r2SCAN+rVV10 gives CaSb2O4(60-1) surface [C2/m] (a half-occupied layer of Sb termination above O, O, O, a half-occupied layer of Sb, Ca, a half-occupied layer of Sb, O, O, O, O, O, a half-occupied layer of Sb and Ca) an outer atoms move out from slab middle (Sb) of 0.02 Å.
r²SCAN predicts that the (111) surface of TiFe2Pt [P4/mmm] (ending in TiFe2Pt over TiFe2Pt) has an outer atoms move out from slab middle (Ti) of 0.10 Å, an outer atoms move out from slab middle (Fe) of -0.02 Å and an outer atoms move out from slab middle (Pt) of -0.01 Å.